Calculated properties

## Ti2NbMo5 in C2/m
DFT-PBEsol results
remark: without LO-TO splitting
highest-frequency Γ mode without LO–TO splitting: 306 1/cm

## Cs2SrCaBr6 in Fm-3m
DFT-PBEsol results
bulk modulus B_0: 21 GPa

## AgAu2TeSe3I in No. 8, under uniaxial strain of +3% in the [001] direction
DFT-PBEsol results
energy relative to the unstrained structure: 0.448 meV/atom
axial stress under uniaxial loading (tensile positive): 0.204 GPa

## Cd3ZnSe3Te in Pm
evGW0@r2SCAN results
computed band-gap energy: 1.75 eV

## Cu2AlGaI8 in C2
rSCAN results
remark: doubtful: it includes the strain energy of another functional's geometry
alloy formation enthalpy from the I-4 parent compounds CuGaI4 and CuAlI4: -0.057 meV/atom

## SrSbBiO6 in No. 149
HISS results
computed E_g (direct): 4.166 eV

## HfZrSiGeO8 in I-4m2
r2SCAN+D3(BJ)-ATM results
relative permittivity ε_r (electronic contribution, averaged over directions): 3.924
static refractive index n(0) averaged over directions: 1.981
double refraction (n_e − n_o): 0.072

## yttrium tantalum selenide (Y3TaSe7) in No. 63
BEEF-vdW results
computed E_g (direct): 0.531 eV